First-principles data

r2SCAN gives As4Ba3Li4 [Immm, No. 71] a single-axis rms displacement u_rms (Li, 298 K) of 0.145 Å, a single-axis rms displacement u_rms (Ba, 298 K) of 0.107 Å and a single-axis rms displacement u_rms (As, 298 K) of 0.100 Å.
r2SCAN+SOC predicts that mobile electrons in LaPdScTe3 [P21/m, No. 11] (remark: The undoped crystal's own electrons and holes change the coefficient by 10 μV/K or more up to 10²⁰ per cm³ at 300 K, up to 10²⁰ at 600 K and up to 10²⁰ at 900 K, and the second set's often at heavier doping and lower temperature too. Those values hang on the overlap, and on giving electrons and holes the same relaxation time. r2SCAN can close a real gap. HSE06 gives these bands no gap) has a Seebeck coefficient (1e+18 cm⁻³ doping, 600 K) of -11 uV/K, a Seebeck coefficient (1e+19 cm⁻³ doping, 600 K) of -14 uV/K, a Seebeck coefficient (1e+20 cm⁻³ doping, 600 K) of -39 uV/K and a Seebeck coefficient (1e+21 cm⁻³ doping, 600 K) of -46 uV/K.
r2SCAN+U gives CuNiInF6 [P-31c] (at 300 K) a phonon frequency below which 50% of the heat is carried for a grain size of 100 nm of 53 cm⁻¹ and a phonon frequency below which 90% of the heat is carried for a grain size of 100 nm of 207 cm⁻¹.
r2SCAN predicts that Mg2Mo3O8 [P63mc] has an isotropic average of the static dielectric tensor of 11.4, an average polar optical phonon energy ħω_po of 74 meV and a mean phonon energy of 52 meV.
HSE06+SOC gives holes in AgGaTeSe [I212121] a Seebeck coefficient (1e+18 cm⁻³ doping, 900 K) of 639 uV/K, a Seebeck coefficient (1e+19 cm⁻³ doping, 900 K) of 443 uV/K, a Seebeck coefficient (1e+20 cm⁻³ doping, 900 K) of 257 uV/K and a Seebeck coefficient (1e+21 cm⁻³ doping, 900 K) of 111 uV/K.
HSE06 gives mobile electrons in ClPrTe [P4/nmm, No. 129] a Seebeck coefficient (1e+18 cm⁻³ doping, 600 K) of -462 uV/K, a Seebeck coefficient (1e+19 cm⁻³ doping, 600 K) of -268 uV/K and a Seebeck coefficient (1e+20 cm⁻³ doping, 600 K) of -102 uV/K.
r2SCAN gives F6LiOs [R-3, No. 148] a cohesive energy per atom with spin-orbit coupling (SOC) of 4.20 eV per atom.
HSE06+SOC gives hole-type charge carriers in Cu4MgSn [F-43m, No. 216] a highest power factor normalised by the relaxation time at 300 K of 2.8 ×10¹⁰ W/(m K² s), a highest power factor normalised by the relaxation time at 600 K of 11 ×10¹⁰ W/(m K² s) and a highest power factor normalised by the relaxation time at 900 K of 25 ×10¹⁰ W/(m K² s).